DFT results

HSE06 on r2SCAN geometries gives an In atom (bonded to 5 O; 3.23 Å from the defect) at an O vacancy (charge +2; the missing O was bonded to 1 In, 1 Ga and 1 Zn; nearest metals In at 2.2 Å, Ga at 2.4 Å, Zn at 2.7 Å, Zn at 2.8 Å and In at 3.2 Å) in amorphous-phase InGaZnO<sub>4</sub> (remark: such values missed their lab check, which had only other elements; a learned potential made the glass) a quadrupole coupling C_Q of ¹¹⁵In of -237 MHz.